Simulation summary

Q: What does DFT (PBEsol) give for InGaNSb in R3m?
A: The formation enthalpy is 0.10 eV atom⁻¹.